Simulation summary

Task: estimate the DFT (PBE) result for CdZn2O3 in P3m1.
Answer: ΔHf -1.40 eV per atom

Task: estimate the PET-OMAD-S (machine-learned potential) result for orthorhombic PbSiGe2 in Ima2 (C2 site ordering).
Answer: ΔHf 0.22 eV per atom

Q: What does DFT (PBEsol) give for tetragonal SrAl2TiO6 in P4/mmm (remark: doubtful: it includes the strain energy of another functional's geometry)?
A: The ΔHf is -2.67 eV per atom.

Q: What does DFT (r2SCAN) give for orthorhombic ordered GaP0.5As0.5 in Pmn2_1?
A: The ΔHf is -0.48 eV per atom.